Simulation summary

Crystal & Space group & Case & Functional & Remark & Result \\
\hline
elementary step SiIOCH(CH3)2* + * → SiOCH(CH3)2* + I* on C54-TiSi2(111) with Si termination & - & - & r2SCAN+rVV10//rev-vdW-DF2 & not checked against measurements & reaction energy (each species adsorbed separately) 0.06 eV \\
α-quartz SiO2 & - & interstitial gold, lowest-energy configuration for each charge state & HSE06 & not checked against measurements & change in formation energy at a hydrostatic volume change of -1.5% (charge +1, Fermi level at the valence band top) 71 meV; change in formation energy at a hydrostatic volume change of +1.5% (charge +1, Fermi level at the valence band top) -66 meV; change in formation energy at -2% biaxial strain in the (001) plane (charge +1, Fermi level at the valence band top) 201 meV; change in formation energy at +2% biaxial strain in the (001) plane (charge +1, Fermi level at the valence band top) -168 meV; change in formation energy at -1% strain under uniaxial stress along [100] in the most favourable orientation (charge +1, Fermi level at the valence band top) 27 meV; change in formation energy at +1% strain under uniaxial stress along [100] in the most favourable orientation (charge +1, Fermi level at the valence band top) -40 meV \\
reaction N2H4* → 2 NH2* on Mo(110) precovered with 1.1 PhEt per nm² & - & 1.75 nm² cell, PhEt: ethylbenzene & rev-vdW-DF2 & this method missed its lab check on clean surfaces' barriers; any barrier to entering the layer is left out & energy of the transition state relative to the gas-phase reactant -1.25 eV \\
anatase-phase TiO2 in which 2 Ga and 1 Mo replace Ti atoms in a cell of 8 formula units & - & space group Cm, lowest-energy configuration sampled, fully relaxed at zero pressure & DD-PBE0 on r2SCAN+rVV10 geometries & not checked against measurements & computed band gap 3.68 eV \\
reaction Ni(PF3)4(g) + Si2Cl6(g) + 3 H2(g) → NiSi2(s) + 4 PF3(g) + 6 HCl(g) & - & - & optB88-vdW//rev-vdW-DF2 & this method missed its lab check, putting depositions too far uphill & electronic reaction energy 5.69 eV; reaction free energy with each gas at 1 bar (200 °C) 1.73 eV; reaction free energy with each gas at 1 bar (300 °C) 0.96 eV; reaction free energy with each gas at 1 bar (400 °C) 0.21 eV \\
gas-phase reaction [YBr3]2 → 2 YBr3 & - & - & a collision-limit estimate on r2SCAN-D4//PBE0-D3(BJ) & not checked against measurements & log10 of an upper bound on the high-pressure rate constant in s⁻¹ (200 °C) -3.2; log10 of an upper bound on the high-pressure rate constant in s⁻¹ (300 °C) 0.7; log10 of an upper bound on the high-pressure rate constant in s⁻¹ (400 °C) 3.4 \\
hexagonal GaN & - & complex formed by a native nitrogen interstitial and an aluminum dopant on a gallium site, charge +2, spin 1/2, about C1 symmetry, nucleus: Al with 4 N at 1.84 to 1.91 Å, part of the defect, 1.91 Å from the atom with the most spin & DD-PBE0 on HSE06 geometries & the isotropic part lacks core polarization & isotropic ²⁷Al hyperfine coupling a 6.95 MHz; axial ²⁷Al hyperfine coupling b (A∥ = a + 2b) 3.18 MHz \\
polar orthorhombic (Pca21) HfO2 with Ce on 6.25% of the cation sites & - & +2% biaxially strained (001) film, disorder represented by a single Hf30Ce2O64 SQS, concerted polarization flip via Pbcm as the oxygens pass between cations from one side of their plane to the other & r2SCAN & the same calculation in r2SCAN+rVV10 missed its lab check; real films switch at far lower fields & intrinsic coercive field from the path's steepest slope (forward) 17.3 MV/cm; intrinsic coercive field from the path's steepest slope (backward) 17.3 MV/cm \\
amorphous In-Ga-Zn oxide (In:Ga:Zn = 1:3:6) & - & Ga atom (bonded to 4 O; 3.52 Å from the defect) at an O vacancy holding two H (charge 0; as two H on metals; the missing O was bonded to 1 Ga and 3 Zn; nearest metals Zn at 2.0 Å, Zn at 2.1 Å, Ga at 2.6 Å, Zn at 2.8 Å and Zn at 3.3 Å) & HSE06 on r2SCAN geometries & such values missed their lab check; a learned potential made the glass & quadrupole coupling C_Q of ⁷¹Ga -14.2 MHz \\
cubic PtAl2 & Fm-3m & cubic fluorite phase, [111] tensile loading, zero lateral and shear stresses & r2SCAN & - & distance between the Pt-Al neighbours that the load stretches most (at 0% tensile strain) 2.554 Å; distance between the Pt-Al neighbours that the load stretches most (at 1% tensile strain) 2.567 Å; distance between the Pt-Al neighbours that the load stretches most (at 2.5% tensile strain) 2.585 Å; distance between the Pt-Al neighbours that the load stretches most (at 5% tensile strain) 2.620 Å; distance between the Pt-Al neighbours that the load stretches most (at 7.5% tensile strain) 2.657 Å; distance between the Pt-Al neighbours that the load stretches most (at 10% tensile strain) 2.695 Å \\
gas-phase dissociative electron attachment e⁻ + C5Me5H → C5Me5 + H⁻ & - & parent molecule: pentamethylcyclopentadiene & PBE0-D3(BJ)//ωB97X-D3(BJ) & not checked against measurements & thermochemical threshold energy at 0 K 2.54 eV \\
Ir(MeCp)(chd) adsorbed on Ir(111) precovered with 5.6 NH per nm² & - & 1.61 nm² cell, chd: 1,3-cyclohexadiene & optB88-vdW//rev-vdW-DF2 & the same calculation in rev-vdW-DF2 missed its lab check on clean surfaces; the layer has a lower arrangement that the search missed; the search may have missed a lower arrangement of the layer & adsorption energy (negative if bound) -1.20 eV \\
wurtzite ZnO & - & complex formed by a zinc monovacancy and an indium dopant on a zinc site, charge 0, spin 1/2, about C1 symmetry, nucleus: O with 4 Zn at 1.96 to 1.99 Å, 3.01 Å from the atom with the most spin & r2SCAN on HSE06 geometries & in a test radical the isotropic part was over 25% off the all-electron value & isotropic ¹⁷O hyperfine coupling a -4.78 MHz; axial ¹⁷O hyperfine coupling b (A∥ = a + 2b) -7.33 MHz \\
the third intermediate in the aqueous cleavage of the Si-O bond of SiF3-OB(OH)3⁻ (a cluster model of borosilicate glass) by HF & - & 3 further explicit waters, etchant at 1 mol/L, associative path; at this point: adduct & ωB97M-V/SMD//B3LYP-D4 & - & Si-O Wiberg bond order (bond to the leaving group) 0.43; intrinsic atomic orbital charge on the central Si 2.00 e; intrinsic atomic orbital charge on the leaving O -0.73 e \\
As dangling bond (backed by one Al, one Ga and one In) with added H near the interface of Al2O3 on As-terminated In0.5Ga0.5As(001) & - & in the In0.5Ga0.5As layer, 0.8 Å from its lower arsenic-terminated (001) boundary with Al2O3 (interface 2) & HSE06 & one site in one model; the defect moves or rebonds away from this site; a lower structure may be missing; not checked against measurements & passivation reaction energy (negative if exothermic) exchanging atoms with H2 molecules (Fermi level at mid-gap of In0.5Ga0.5As) -0.05 eV \\
thermal ALD of CuAl2 on Al-terminated θ-CuAl2(001) from [Cu(iPr-amd)]2, then Al(CH3)3 & - & doses: 10 Pa for 2 s then 100 Pa for 10 s, with 5 s purges, iPr-amd: N,N'-diisopropylacetamidinate & a mean-field microkinetic model on r2SCAN+rVV10//rev-vdW-DF2 (worse than guessing on published processes) & this model missed its lab check; the precursor already loosens a ligand as it lands; the model has no sink for the precursor's carbon, so any that stays limits growth; saturation is unsure, as dense layers rebuild the surface; no growth of CuAl2, with solid AlN favoured; that may be false, as this functional puts deposition too far uphill & net Al growth per cycle (100 °C) 0.00 atoms/nm²; net Cu growth per cycle (100 °C) 0.00 atoms/nm² \\